- half-Heusler RhSbTh, (110) face, film thickness 11.7 Å: r2SCAN+SOC valence band maximum below the vacuum level 3.56 eV
- HfRu2Si2 [I4/mmm]: PET-OMAD-S (machine-learned potential) lowest zone-center optical phonon frequency (negative if imaginary) 87.45 cm⁻¹
- orthorhombic TaTiW4 [Cmmm], Hf atom occupying a Ti lattice site, substitution level 1/6: r2SCAN meta-GGA a 4.495 angstrom, unit-cell parameter b 9.689 angstrom, lattice parameter c 4.498 angstrom, ⟨dNN⟩ (dopant site, 8-fold coordination) 2.830 angstrom, change in cell volume per atom 0.765 %
- MnZn2O3 [Cc]: GGA-PBEsol (remark: doubtful: it relaxed to a cell whose proportions differ from the given one's by over 8%) largest on-site spin moment 3.863 Bohr magnetons
- trigonal BaMnP2Se8 [P-3], (10-10) face, film thickness 15.8 Å: HSE06 hybrid DFT net spin moment 0.25 μ_B/atom
- Mg2CuAl, (0001) film, about 13 Å thick (on the ordered crystal's own axes), with Zn for the outermost Mg: HSE06 hybrid DFT vacuum work function 3.91 eV
- tetragonal Au3GaMg4 [P4/mmm], (110) face, film thickness 4.6 Å: HSE06 hybrid DFT density of states N(E) averaged over approximately EF ± 0.2 eV 0.294 states/eV per atom
- MnGa2O4 [C2/m], (010) surface, 4.5 Å film: HISS (remark: not the ground state) largest on-site spin moment 4.476 Bohr magnetons
- orthorhombic Al3AsInP3 [Pmm2]: evGW0@r2SCAN theoretical electronic band gap 2.23 eV
- triclinic F6MnSn [P-1]: BEEF-vdW largest on-site spin moment 4.593 Bohr magnetons
- orthorhombic NiPt3Si3Ti [Cmm2]: HSE06 hybrid DFT (remark: doubtful: it includes the strain energy of another functional's geometry) E_mix (ref. Ni4TiSi3 and Pt4TiSi3, both Cmm2) 14.78 meV per atom
- hexagonal Ca3N3W [P63/m], (0001) face, film thickness 10.0 Å: r2SCAN meta-GGA (remark: doubtful) vacuum work function 2.92 eV
- orthorhombic Mo3Te8Ti [Pmm2], neutral vacancy on the Mo sublattice (site 3 of 3), 24 atoms per supercell: r2SCAN+rVV10 average outward relaxation of the first-neighbor shell around the defect 0.067 angstrom, maximum host-atom displacement 0.230 angstrom
- Mg2In3GaO8 [R-3m]: HSE06 hybrid DFT theoretical largest gap near EF 3.659 eV, theoretical HOMO-LUMO gap 3.659 eV
- monoclinic NiSi8Ti4Zr3 [Pm], neutral vacancy on the Ti sublattice (7-fold site), 32 atoms per supercell: HSE06 hybrid DFT density of states N(E) averaged over approximately EF ± 0.4 eV 0.367 states/eV per atom
- orthorhombic Al2CV6 [Immm], neutral vacancy on the vanadium sublattice (14-fold site), 36 atoms per supercell: r2SCAN meta-GGA density of states N(E) averaged over approximately EF ± 0.4 eV 0.735 states/eV per atom